Task: estimate the r2SCAN+rVV10 result for non-crystalline In-Ga-Hf-O (cation ratio In:Ga:Hf = 54:37:9) (remark: a learned potential made the glass).
Answer: electronic dielectric constant 4.13 and static dielectric constant 14.9

Task: estimate the r2SCAN+rVV10 result for non-crystalline arsenic-antimony-selenium-sulfur (31 at.% As, 26 at.% Sb, 18 at.% Se and 25 at.% S) (remark: a learned potential made the glass).
Answer: mean Born charge (As) 0.44 e, mean Born charge (S) -2.17 e, mean Born charge (Sb) 2.95 e and mean Born charge (Se) -1.72 e

Task: estimate the r2SCAN meta-GGA result for amorphous zirconium-copper-nickel-aluminum-titanium (52.5 at.% Zr, 17.9 at.% Cu, 14.6 at.% Ni, 10 at.% Al and 5 at.% Ti) (remark: a learned potential made the glass).
Answer: harmonic heat capacity (500 K) 0.335 J/(g K) and harmonic heat capacity (600 K) 0.337 J/(g K)

Task: estimate the r2SCAN meta-GGA result for amorphous In65Si23Ga12 oxide (remark: a learned potential made the glass).
Answer: static dielectric constant 12.559